yttrium oxide (110) with a TiIr3(110) overlayer by r²SCAN+rVV10 with HSE06 band edges (remark: this method failed a lab check: a barrier's change between two metals on one substrate) -> n-type barrier height 2.13 eV, p-type barrier height 3.55 eV
P63/mmc AuSn(0001) on Fm-3m SrO(100) by r²SCAN+rVV10 with HSE06 band edges (remark: this method failed a lab check: a barrier's change between two metals on one substrate) -> n-type barrier height 2.50 eV, p-type barrier height 2.27 eV
Fm-3m Pt(111) on F-43m CdS(111)A by r²SCAN+rVV10 with HSE06 band edges (remark: this method failed a lab check: a barrier's change between two metals on one substrate) -> n-type barrier height 1.16 eV, p-type barrier height 0.945 eV [experiment: Pt on CdS: Schottky barrier for electrons = 1.1 eV (298 K, chemically prepared surface, photoresponse)]
Pm-3m LaB6(111) on Fm-3m Li2S(111) by r²SCAN+rVV10 with HSE06 band edges (remark: this method failed a lab check: a barrier's change between two metals on one substrate) -> n-type barrier height 2.18 eV, p-type barrier height 2.14 eV
Ni(111) on ZrO2(110) (polar orthorhombic hafnia structure) by r²SCAN+rVV10 with HSE06 band edges -> n-type barrier height 2.26 eV [experiment: Ni on ZrO2: Schottky barrier for electrons = 3.2 eV (ALD film on (100) Si, internal photoemission)]
R-3m HgIn(10-14) on I-42d CuGaTe2(103) by r²SCAN+rVV10 with HSE06 band edges (remark: this method failed a lab check: a barrier's change between two metals on one substrate) -> n-type barrier height 0.843 eV, p-type barrier height 0.357 eV
ytterbium/gallium phosphide (001) interface by r²SCAN with HSE06 band edges (remark: this method failed a lab check: a barrier's change between two contacts on one III–V crystal; this method failed a lab check: a barrier's change between two nitrides or other such compounds on Si or Ge) -> n-type barrier height 0.647 eV, p-type barrier height 1.59 eV
Fm-3m Al(100) on Fm-3m RbF(100) by r²SCAN+rVV10 with HSE06 band edges (remark: this method failed a lab check: a barrier's change between two metals on one substrate) -> n-type barrier height 3.50 eV, p-type barrier height 4.24 eV
beryllium/zinc sulfide (001) interface by r²SCAN with HSE06 band edges (remark: this method failed a lab check: a barrier's change between two contacts on one III–V crystal; this method failed a lab check: a barrier's change between two nitrides or other such compounds on Si or Ge) -> n-type barrier height 0.946 eV, p-type barrier height 2.41 eV
sodium chloride (100) with a niobium(110) overlayer by r²SCAN+rVV10 with HSE06 band edges (remark: this method failed a lab check: a barrier's change between two metals on one substrate) -> n-type barrier height 1.75 eV, p-type barrier height 4.93 eV
titanium dioxide (112) [I41/amd] with a tetragonal yttrium disilicide (001) overlayer by r²SCAN+rVV10 with HSE06 band edges (remark: this method failed a lab check: a barrier's change between two metals on one substrate) -> n-type barrier height 0.181 eV, p-type barrier height 3.41 eV
barium zirconate (100) with a palladium(100) overlayer, coincidence cell 2 by r²SCAN+rVV10 with HSE06 band edges (remark: this method failed a lab check: a barrier's change between two metals on one substrate) -> n-type barrier height 1.83 eV, p-type barrier height 2.85 eV
lithium fluoride (100) with a TiAlN2(001) [rock salt (100)] overlayer by r²SCAN+rVV10 with HSE06 band edges (remark: this method failed a lab check: a barrier's change between two metals on one substrate) -> n-type barrier height 3.23 eV, p-type barrier height 8.61 eV
lead fluoride (110) with a gold(110) overlayer, coincidence cell 4 by r²SCAN+rVV10 with HSE06 band edges (remark: this method failed a lab check: a barrier's change between two metals on one substrate) -> n-type barrier height 2.52 eV, p-type barrier height 2.90 eV
Pnma CoB(110) on Pnma SrSnO3(010), fit 4 by r²SCAN+rVV10 with HSE06 band edges (remark: this method failed a lab check: a barrier's change between two metals on one substrate) -> n-type barrier height 0.518 eV, p-type barrier height 3.06 eV
zinc fluoride (100) with a hafnium carbide (100) overlayer by r²SCAN+rVV10 with HSE06 band edges (remark: this method failed a lab check: a barrier's change between two metals on one substrate) -> n-type barrier height 0.934 eV, p-type barrier height 5.22 eV
single-layer germanium selenide contacted by titanium disulfide by r²SCAN+rVV10 with HSE06 band edges (remark: this method failed a lab check: a barrier's change between two contacts, against spectra) -> n-type barrier height 1.81 eV, p-type barrier height 0.0605 eV
NaMgAs(001) with a tantalum monoboride (001) overlayer by r²SCAN+rVV10 with HSE06 band edges (remark: this method failed a lab check: a barrier's change between two metals on one substrate) -> n-type barrier height -0.178 eV, p-type barrier height 1.93 eV
scandium fluoride (110) with a molybdenum disilicide (001) overlayer by r²SCAN+rVV10 with HSE06 band edges (remark: this method failed a lab check: a barrier's change between two metals on one substrate) -> n-type barrier height 2.06 eV, p-type barrier height 6.74 eV
single-layer platinum disulfide contacted by lead(111) by r²SCAN+rVV10 with HSE06 band edges (remark: this method failed a lab check: a barrier's change between two contacts, against spectra) -> n-type barrier height 0.790 eV, p-type barrier height 1.86 eV
MgO2H2(0001) with a cubic tantalum nitride (100) overlayer by r²SCAN+rVV10 with HSE06 band edges (remark: this method failed a lab check: a barrier's change between two metals on one substrate) -> n-type barrier height 2.82 eV, p-type barrier height 3.73 eV
lanthanum yttrium oxide (110) with a Pt3Te4(0001) overlayer by r²SCAN+rVV10 with HSE06 band edges (remark: this method failed a lab check: a barrier's change between two metals on one substrate) -> n-type barrier height 4.11 eV, p-type barrier height 2.24 eV
I4/mcm Pt3Ge(101) on Fm-3m Xe(111) by r²SCAN+rVV10 with HSE06 band edges (remark: this method failed a lab check: a barrier's change between two metals on one substrate) -> n-type barrier height 3.54 eV, p-type barrier height 3.43 eV
lutetium/indium arsenide (001) interface by r²SCAN with HSE06 band edges (remark: this method failed a lab check: a barrier's change between two contacts on one III–V crystal; this method failed a lab check: a barrier's change between two nitrides or other such compounds on Si or Ge) -> n-type barrier height -0.692 eV, p-type barrier height 0.942 eV
Im-3m Mo(100) on Fm-3m NaCl(100) by r²SCAN+rVV10 with HSE06 band edges (remark: this method failed a lab check: a barrier's change between two metals on one substrate) -> n-type barrier height 1.06 eV, p-type barrier height 5.63 eV
LSO(20-1) with an iridium oxide (100) overlayer by r²SCAN+rVV10 with HSE06 band edges (remark: this method failed a lab check: a barrier's change between two metals on one substrate) -> n-type barrier height 4.46 eV, p-type barrier height 2.05 eV
Pnma NiGe(101) on P4/nmm LaOF(101) by r²SCAN+rVV10 with HSE06 band edges (remark: this method failed a lab check: a barrier's change between two metals on one substrate) -> n-type barrier height 3.06 eV, p-type barrier height 3.33 eV
nickel monosilicide/zinc sulfide (110) interface by r²SCAN with HSE06 band edges (remark: this method failed a lab check: a barrier's change between two contacts on one III–V crystal; this method failed a lab check: a barrier's change between two nitrides or other such compounds on Si or Ge) -> n-type barrier height 1.55 eV, p-type barrier height 1.81 eV
single-layer molybdenum ditelluride contacted by titanium nitride (110) by r²SCAN+rVV10 with HSE06 band edges (remark: this method failed a lab check: a barrier's change between two contacts, against spectra) -> n-type barrier height 0.357 eV, p-type barrier height 1.02 eV
strontium sulfide (100) with a tungsten disilicide (001) overlayer by r²SCAN+rVV10 with HSE06 band edges (remark: this method failed a lab check: a barrier's change between two metals on one substrate) -> n-type barrier height 1.01 eV, p-type barrier height 2.41 eV
lanthanum fluorosulfide (001) with a HfSiS(001) overlayer by r²SCAN+rVV10 with HSE06 band edges (remark: this method failed a lab check: a barrier's change between two metals on one substrate) -> n-type barrier height 0.267 eV, p-type barrier height 2.09 eV
cubic boron nitride (110) with a ditantalum nitride (10-10) overlayer by r²SCAN+rVV10 with HSE06 band edges (remark: this method failed a lab check: a barrier's change between two metals on one substrate) -> n-type barrier height 3.16 eV, p-type barrier height 2.64 eV